Within ωB97M(2)//PBE0-D3(BJ), the gas-phase reaction SiI3N(CH3)2 → SiIN(CH3)2 + I2 (remark: not checked against measurements) is found to have a ΔrH(298 K) of 268.0 kJ/mol. Within HSE06, the F_O defect in a-Ga-Zn-O (Ga/Zn = 1/1) (O site, first coordination shell in the undefected structure: 3 Ga at 1.88, 1.88, 1.97 Å) (remark: a learned potential made the glass; not checked against measurements; one site in one model) is found to have a (+/-) thermodynamic transition level below the conduction band edge of -0.07 eV. Within rev-vdW-DF2//r2SCAN+rVV10, SF6 on defective single-layer MoS2 (unsupported), with 1 in 16 S sites of the top S layer vacant (associative (non-dissociative) adsorption at 0.72 nm⁻²) (remark: not checked against measurements) is found to have an E_ads (negative for stable adsorption) of -0.24 eV. the noncentrosymmetric orthorhombic Pca2₁ polymorph of ZrO2 ((001) film at 0% in-plane biaxial strain, single-domain switching via the tetragonal structure) was studied in r²SCAN (remark: not checked against measurements), where its ferroelectric switching barrier equals 42.4 meV per formula unit and its half of the polarisation reversal 2P_s along the c-axis equals 51.7 μC cm⁻².